Na2Pb(OH)6 (R-3, no. 148) by r2SCAN + spin-orbit coupling => r2SCAN gap with SOC 2.92 eV
Bi2SF4 (P42/mnm, no. 136) by r²SCAN => number of 2p electrons per fluorine atom in filled states 5.6, centre of gravity of the occupied F 2p states with respect to the top of the valence band -3.99 eV
C10H12CdN10O12 (P-1, no. 2) by r2SCAN+rVV10 shifted to the HSE06 gap => refractive index at 589 nm in a direction 33° from the a axis 1.47, n at 589 nm along the indicatrix axis 29° from the crystallographic c axis 1.90, real part of the refractive index at 589 nm with the electric field 18° off the b axis 1.96
Y3UZr2N6 (C2/m, no. 12) by r²SCAN => nearest-neighbour bond length d(U–N) 2.30 angstrom, nearest-neighbour bond length d(Zr–N) 2.33 angstrom, nearest-neighbour bond length d(Y–N) 2.44 angstrom
LaSnSb2 (C2221, no. 20) by r2SCAN+rVV10 => density of states at the Fermi level with spin-orbit coupling 0.52 per eV per atom
LaMnSb2 (P4/nmm, no. 129) by r2SCAN+rVV10 => Fermi-level density of states 0.24 per eV per atom
BaPd4Ga6 (P-6m2, no. 187) by r²SCAN => nearest-neighbour bond length d(Pd–Ga) 2.59 angstrom, nearest-neighbour bond length d(Ba–Ga) 3.33 angstrom
BaMgPtZn2 (Imm2, no. 44) by r²SCAN => orbital-resolved DOS at EF for Ba 5d (eV⁻¹ per Ba atom) 0.76, orbital-resolved DOS at EF for Pt 5d (eV⁻¹ per Pt atom) 0.17, orbital-resolved DOS at EF for Zn 3d (eV⁻¹ per Zn atom) 0.007
W2Ga2Al7 (C2/m, no. 12) by r²SCAN => unscreened Drude ħω_p 3.47 eV, smallest principal Drude plasma energy ħω_p 2.42 eV, lowest volume plasmon energy Ep 17.77 eV, solar absorptance αs (opaque) 49 %, luminous transmittance of a 10 nm thick film 20 %, spectral extent of optical hyperbolicity 0.00 eV
lutetium nickel borocarbide (LuNi2B2C) (I4/mmm, no. 139) by r²SCAN => ε1 at 633 nm 0.80, ε2 at 633 nm 18
C8H9NO5S (P-1) by r2SCAN+rVV10 => elastic stiffness constant C45 -2.2 GPa, elastic stiffness constant C46 -0.6 GPa, elastic stiffness constant C56 0.9 GPa
Tl2PaI2Br4 (C2/m) by r2SCAN+rVV10 => effective electron mass at 24° to the ab-plane normal 3.2 m₀, effective mass of electrons along the crystallographic b axis 5.2 m₀, effective electron mass at 5° to the [10−1] direction 8.3 m₀